Simulation summary

## Ti₃IrRh₂ in P4/mmm, no. 123
PBEsol+SOC results
calculated band gap: 0.00 eV